Simulation summary

the Co2Pt7 (0001) surface (space group P-31m) (slab: large) was studied in RPBE, where its adsorption energy of H by RPBE equals -0.03 eV, its adsorption energy of CO by RPBE equals -0.97 eV and its adsorption energy of H less that of CO by RPBE equals 0.94 eV.

Within RPBE, the TaNi4Pb (001) surface (space group P4/nmm) is found to have an adsorption energy of H by RPBE of -0.08 eV.